First-principles data

orthorhombic YScAlN₃ (Imm2), -3% biaxial strain parallel to (010), zero out-of-plane strain
functional: RPBE
calculated energy gap: 0.47 eV

rhombohedral MgZnSi₂O₆ (R3), [11-20] axis strained uniaxially by -2.4%
functional: DFT-PBEsol
calculated energy gap: 4.64 eV